Computed values

| Formula | Symmetry | Method | Remark | Formation enthalpy [eV/atom] |
|---|---|---|---|---|
| Cd3SeTe2 | Cc | r²SCAN+SOC | doubtful: it includes the strain energy of another functional's geometry | -0.62 |
| CuGeNi2O6 | R3, #146 | optPBE-vdW | doubtful: it includes the strain energy of another functional's geometry | -1.10 |
| SnTi2 | Pnma, #62 | SG4 | doubtful: it includes the strain energy of another functional's geometry | -0.46 |
| IrPTe | P2_1/c, #14 | optPBE-vdW | - | -0.46 |
| FeRu2B3 | R32 | r²SCAN | - | -0.18 |
| AgIn2Ni | Imm2, #44 | mBEEF | doubtful: it includes the strain energy of another functional's geometry | -0.08 |
| Cu2ZnGeS2Se2 | Pmn21 | HSE06 | doubtful: it includes the strain energy of another functional's geometry | -0.53 |
| LaNbMnGe2 | I-4m2 | HSE06 | doubtful: it includes the strain energy of another functional's geometry | -0.55 |
| Y2BiSbO6 | R3 | PBEsol | - | -2.46 |
| AgSn | I4/m, #87 | r²SCAN+D3(BJ)-ATM | - | 0.10 |
| CaLa4MgS6 | P2/m, #10 | MS-PBEl | - | -2.01 |
| Ni3PtSi4Ta4 | P-43m, #215 | mBEEF | - | -0.33 |
| Ag4As3SbSe4 | Pm, #6 | WC | doubtful: it includes the strain energy of another functional's geometry | -0.01 |
| Br3HfK | P6_3/mmc, #194 | PBEsol | - | -1.37 |
| Ca8RhAg2 | C2/m | r²SCAN | - | -0.18 |
| Ta3Mo5 | Im-3m | SOGGA | - | -0.16 |